Calculated properties

Task: estimate the HSE03 result for CdZn2In2O6 (cadmium zinc indium oxide) (space group R3m, rhombohedral).
Answer: calculated Eg (direct) 1.504 eV

Task: estimate the PBE+D3(BJ) result for MoPtS4 (molybdenum platinum sulfide) (space group P2/m, monoclinic).
Answer: frequency of the lowest Γ-point optical mode (negative values denote imaginary frequencies) -71.90 cm⁻¹

Q: What does MACE-MPA-0 (machine-learned potential) give for CdIn2SiO6 (space group P-6m2, hexagonal)?
A: The volume is 13 Å³/atom.

Q: What does PBEsol give for Ni2InSb (nickel indium antimonide) (space group Pmn21, orthorhombic)?
A: The length of lattice vector a is 3.832 Å, the b lattice parameter is 6.115 Å, the c lattice constant is 5.474 Å, the ρ_calc is 9.164 g cm⁻³, the average nearest-neighbor distance ⟨dNN⟩ is 2.561 Å and the shortest center-to-vertex distance in the Sb coordination polyhedron is 2.517 Å.

Q: What does PET-OMat-S (machine-learned potential) give for Zn2Si2C3 (space group R3m, rhombohedral)?
A: The volume is 11 Å³/atom.

Task: estimate the RPBE result for InAuPdSb (indium gold palladium antimonide) (space group F-43m, cubic).
Answer: average DOS within approximately ±0.2 eV of the Fermi level 0.758 states/eV per atom and average Fermi velocity 5.230 10⁵ m/s

Task: estimate the PBE+D3(BJ) result for cubic perovskite CsHgF3 (space group Pm-3m).
Answer: calculated Eg (direct) 2.770 eV

Q: What does RPBE give for B2Te5 (space group I4/m, tetragonal)?
A: The Hill-averaged shear modulus GH is 14.13 GPa, the polycrystalline Young's modulus (Hill) is 31.39 GPa, the C11 is 37.87 GPa, the C12 is -13.89 GPa and the C13 is 2.30 GPa.

Task: estimate the PBE+D3(BJ) result for Sr4BiSb (strontium bismuth antimonide) (space group Cmmm, orthorhombic).
Answer: formation energy from the elements -0.8 eV per atom

Q: What does LDA give for In2TeP (space group Imma, orthorhombic) (pressure: 6 GPa)?
A: The average DOS within approximately ±0.2 eV of the Fermi level is 0.181 states/eV per atom.

Task: estimate the MACE-MPA-0+D3(BJ) (machine-learned potential) result for Cs2PbO3 (cesium lead oxide) (space group Cmcm, orthorhombic) ((001) biaxial strain, ε∥ = +3%, ε⊥ = 0).
Answer: strain-induced change in total energy 9.944 meV/atom and average in-plane stress (σxx + σyy)/2 (tensile > 0) 2.101 GPa

Task: estimate the GFN1-xTB (tight binding) result for PbSi3C2Ge2 (space group P3m1, trigonal).
Answer: volume 17 Å³/atom